Within r²SCAN-D4/SMD//B3LYP-D4 with 12 explicit outer waters, the aqueous complexation reaction [Fe(H2O)6]³⁺ + C6H12NO4⁻ = [Fe(C6H12NO4)(H2O)2]²⁺ + 4 H2O (ligand, in any protonation state: bicinate) (remark: the same calculation in ωB97M-V/SMD missed its lab check; the method's mean absolute error on like measurements is 2.9 log units) is found to have a log10 of the binding constant at 25 °C of 13.5.
Within HSE, N on O's site near the interface of SiO2 on the polar faces of GaN (2.0 Å into the amorphous SiO2 from interface 2, the N face, (000-1), of GaN against SiO2, at a site bonded to 1 Ga + 1 Si) (remark: one site in one model; this method missed its lab check) is found to have an isotropic N-14 hyperfine coupling of the atom with the most spin (charge state 0) of 26.3 MHz.
The Sn_Hf–La_Hf complex in monoclinic HfO2 (lowest formation energy configuration for each q) was studied in r²SCAN (remark: the pair may not be bound; not checked against measurements), where its lowest principal value of the elastic dipole (positive if it expands the crystal) (charge -3, Fermi level at the valence band top) equals 34.6 eV, its middle principal value of the elastic dipole (positive if it expands the crystal) (charge -3, Fermi level at the valence band top) equals 40.8 eV and its highest principal value of the elastic dipole (positive if it expands the crystal) (charge -3, Fermi level at the valence band top) equals 48.7 eV.
the reaction Rh(EtCp)(cod)* → Rh(cyclo[C(CHCH3)CHCHCHCH])(cod)* + H* on Rh(211) precovered with 1.1 (EtCp) per nm² (1.78 nm² cell, cod: 1,5-cyclooctadiene) was studied in rev-vdW-DF2 (remark: this method missed its lab check on clean surfaces' barriers), where its energy of the transition state relative to the gas-phase reactant equals -1.97 eV and its energy of the transition state less that on the clean surface, both relative to the gas equals 0.77 eV.
Solute Sb atoms in TiSi2 (Fddd) (chemical potentials bounded by the elemental phases or spontaneous vacancy formation, competing compounds not considered) was studied in RPBE on r²SCAN geometries (remark: the same calculation in r2SCAN missed its lab check), where its equilibrium activation energy of diffusion by Si vacancies, from its most stable site (Ti-rich) equals 2.01 eV and its equilibrium activation energy of diffusion by Si vacancies, from its most stable site (Si-rich) equals 2.78 eV.
The reaction Y-O + H2 → Y-H + H-O of one molecule with one Y-O bond in amorphous phase of Y2O3 (one bond chosen for a low-lying TS, d(Y–O) = 2.32 Å, ∠Y–O–Y = 96° and 131° from this bond, 6 O on the attacked Y, 3 Y on the leaving O) was studied in rev-vdW-DF2 on r²SCAN+rVV10 geometries (remark: barely checked against measurements; a learned potential made the glass; other bonds change too; probably about 0.2 eV too low, to judge by coupled cluster on molecules; the search is unsure in glasses with a metal), where its transition-state energy (relative to the free gas and the empty glass) equals 0.33 eV.
An O atom (bonded to 1 In and 3 Ga at 1.93 to 2.26 Å) in amorphous InGaO_x (In/Ga = 1/5) (no defects, quench #4) was studied in r²SCAN (remark: such values missed their lab check; a learned potential made the glass), where its quadrupole coupling C_Q of ¹⁷O equals -1.48 MHz and its field-gradient asymmetry η equals 0.24.
Within r²SCAN+rVV10//rev-vdW-DF2, the reaction HI* → H* + I* on Ru(0001) precovered with 6.9 CH3 per nm² (1.02 nm² cell) (remark: the same calculation in rev-vdW-DF2 missed its lab check on clean surfaces' barriers; the saddle has no imaginary mode on a rigid slab; any barrier to entering the layer is left out; the saddle is mainly another motion than the bond's breaking) is found to have an energy of the transition state relative to the gas-phase reactant of -0.04 eV.
Within DD-PBE0 on HSE06 geometries, the Vac_In–N_O complex in InGaZnO4 (P2/m) (Ga and Zn ordered in rows, charge -1, spin 1/2, on the In site with 6 O at a mean 2.19 Å and the O site with 1 Ga and 3 In at a mean 2.15 Å, about C1 symmetry, nucleus: In with 5 O at 2.10 to 2.27 Å and 1 N at 2.23 Å, 2.23 Å from the atom with the most spin) (remark: this charge is never the stable one; the isotropic part lacks core polarization) is found to have an isotropic ¹¹⁵In hyperfine coupling a of -124 MHz and an axial ¹¹⁵In hyperfine coupling b (A∥ = a + 2b) of 3.51 MHz.
The band of the Ge-N stretch of N bonded to two C and Ge (one mode per cell) at the reacting site after the step SiMe3(NMe2) → SiMe3* + NMe2* on clean p(2×2)-reconstructed Ge(100) surface with asymmetric dimers (supercell cross-section 1.3 nm²) was studied in rev-vdW-DF2 (remark: the product may have lower forms), where its harmonic wavenumber equals 526 cm-1.
Within TASK, an O vacancy near the interface of SiO2 on Si3N4 (model 2) (1.3 Å from interface 1 in a-SiO2, coordinated by 2 Si) (remark: one site in one model; shallow levels aren't counted; includes a wider rearrangement of the stack) is found to have a stable charge with the Fermi level at the VBM of amorphous Si3N4 of 0.00 e and a stable charge with the Fermi level at the CBM of amorphous Si3N4 of -2 e.
Within transition-state theory on r²SCAN+rVV10, a single Pt adatom at a close-packed step on the Au(100) surface (remark: this method missed its lab check on barriers; the search for paths was incomplete; the adatom is metastable, as it's lower once it enters or rearranges the surface; a saddle lies slightly off the traced path; the prefactor is assumed, and may be tenfold off) is found to have a rate per path of descending the step by exchange (25 °C) of 2.3e+07 s⁻¹, a rate per path of descending the step by exchange (100 °C) of 2.4e+08 s⁻¹, a rate per path of descending the step by exchange (250 °C) of 3.3e+09 s⁻¹ and a rate per path of descending the step by exchange (400 °C) of 1.4e+10 s⁻¹.